A surface O atom (bonded to H and Si, and to Zn of the adsorbate; donating an H bond to O; level with the adsorbate-free surface's top heavy atom; one of 2 alike) beside intact adsorbed ZnCl2 on α-cristobalite SiO2 (101) with silanol number α_OH = 4.9 nm⁻² (single silanols) (surface coverage 0.61 nm⁻²) was studied in PBEsol ΔSCF on r²SCAN+rVV10 geometries (remark: its lab check passed, but had no case like this), where its core-level O 1s binding energy (from the vacuum level of the adsorbate-free surface, calibrated to one measured line) equals 539.13 eV and its core-level O 1s binding-energy shift (relative to the substrate's own line) equals 1.18 eV.